DFT results

Task: estimate the HSE06 result for a P interstitial defect in gallium nitride.
Answer: nearest-neighbor P-N distance (charge state +3) 1.73 Å, nearest-neighbor P-N distance (charge state +1) 1.72 Å, nearest-neighbor P-N distance (charge state 0) 1.61 Å and nearest-neighbor P-N distance (charge state -1) 1.68 Å

Task: estimate the HSE06 result for P on the Al site in InAl₇N₈ [Cm, no. 8] (ordered alloy, Wyckoff position 2a, coordinated by 4 N at an average distance of 1.91 Å).
Answer: nearest-neighbor P-N distance (charge state +2) 1.68 Å, P displacement from the ideal lattice site, charge state +2 0.01 Å, nearest-neighbor P-N distance (charge state 0) 1.78 Å and P displacement from the ideal lattice site, charge state 0 0.16 Å

Q: What does DD-RSH-CAM give for P on the B site in zinc-blende boron nitride?
A: The nearest-neighbor P-N distance (charge state +2) is 1.62 Å, the P displacement from the ideal lattice site, charge state +2 is 0.00 Å, the nearest-neighbor P-N distance (charge state 0) is 1.65 Å and the P displacement from the ideal lattice site, charge state 0 is 0.31 Å.